Simulation summary

compound, space group, theory, surface energy [J/m2]
CsCuHfS3 (011) surface, Cmcm, r2SCAN, 0.45